1. adsorbate-free Si(001)-(2×1), reaction C2H4(g) → C2H4* (addition to dangling bonds; one C atom bonds to each site) at neighbouring atoms of two dimers in one row (bare Si and bare Si), 2.36 nm² simulation cell: transition-state theory on rev-vdW-DF2//r2SCAN+rVV10 (remark: r2SCAN+rVV10 missed its lab check on barriers; a state with two lone dangling bonds may have a lower, spin-polarized form) log10 of the rate of crossing the barrier in s⁻¹ (from the gas at 1 Torr, per free site, 600 °C) 4.7, log10 of the rate of crossing the barrier in s⁻¹ (from the gas at 1 Torr, per free site, 800 °C) 4.2, log10 of the rate of crossing the barrier in s⁻¹ (from the gas at 1 Torr, per free site, 1000 °C) 3.9, log10 of the rate constant of crossing the barrier in s⁻¹ (from the adsorbed state, 400 °C) 11.7, log10 of the rate constant of crossing the barrier in s⁻¹ (from the adsorbed state, 600 °C) 11.9, log10 of the rate constant of crossing the barrier in s⁻¹ (from the adsorbed state, 800 °C) 12.0
2. Cl-covered pseudomorphic Si₀.₅Ge₀.₅(001)-2×1 with the in-plane lattice of Si, film strain −2.0%, reaction H2(g) + Cl* → H* + HCl(g) (exchange with a surface group; the two bonds swap partners) at a surface Si atom, 2.36 nm² simulation cell: transition-state theory on RPBE//r2SCAN+rVV10 (remark: not checked against measurements; one random arrangement of the alloy) log10 of the rate of crossing the barrier in s⁻¹ (from the gas at 1 Torr, per free site, 400 °C) -13.2, log10 of the rate of crossing the barrier in s⁻¹ (from the gas at 1 Torr, per free site, 600 °C) -9.2, log10 of the rate of crossing the barrier in s⁻¹ (from the gas at 1 Torr, per free site, 800 °C) -6.6, log10 of the rate of crossing the barrier in s⁻¹ (from the gas at 1 Torr, per free site, 1000 °C) -4.9
3. α-cristobalite SiO2(101) with 4.9 F per nm², ligand transfer F* + Zn(CH3)2 → CH3* + ZnF(CH3), which hands CH3 to a top Si atom (originally bonded to 3 O and 1 F), 1.63 nm² cell: transition-state theory on HSE06-D3(BJ)//r2SCAN+rVV10 (remark: r2SCAN+rVV10 missed its lab check on barriers) log10 of the rate of crossing the barrier in s⁻¹ (from the gas at 1 Torr, per free site, 150 °C) -10.5, log10 of the rate of crossing the barrier in s⁻¹ (from the gas at 1 Torr, per free site, 250 °C) -8.3, log10 of the rate of crossing the barrier in s⁻¹ (from the gas at 1 Torr, per free site, 350 °C) -6.8, log10 of the rate constant of crossing the barrier in s⁻¹ (from the adsorbed state, 150 °C) -3.5, log10 of the rate constant of crossing the barrier in s⁻¹ (from the adsorbed state, 250 °C) -0.6, log10 of the rate constant of crossing the barrier in s⁻¹ (from the adsorbed state, 350 °C) 1.3
4. otherwise H-covered Ge(001)-2×1, reaction SnH4(g) → SnH3* + H* (dissociative adsorption) at the two atoms of one dimer (bare Ge and bare Ge), 2.56 nm² cell: transition-state theory on RPBE//r2SCAN+rVV10 (remark: r2SCAN+rVV10 missed its lab check on barriers) log10 of the rate of crossing the barrier in s⁻¹ (from the gas at 1 Torr, per free site, 300 °C) 0.0, log10 of the rate of crossing the barrier in s⁻¹ (from the gas at 1 Torr, per free site, 400 °C) 0.4, log10 of the rate of crossing the barrier in s⁻¹ (from the gas at 1 Torr, per free site, 500 °C) 0.7